Sn₄C₃Ge (P4̄3m); PBE+D3(BJ); arithmetic mean of the Voigt and Reuss shear moduli 59.23 GPa; isotropic Young's modulus in the Voigt–Reuss–Hill (VRH) scheme 145.5 GPa; C11 145.9 GPa; C12 61.12 GPa; C44 74.11 GPa; Poisson's ratio (Hill) 0.229
C₂Si (P3m1); PET-OMat-S (machine-learned potential); arithmetic mean of the Voigt and Reuss shear moduli 198.8 GPa; isotropic Young's modulus in the Voigt–Reuss–Hill (VRH) scheme 469.4 GPa; C11 500.1 GPa; C12 132.8 GPa; C13 72.20 GPa; C33 654.7 GPa